Calculated properties

With DFT (LDA), we obtain for MgZnCu [Imma] a longest distance from Mg to its first shell of neighbours of 3.047 Å.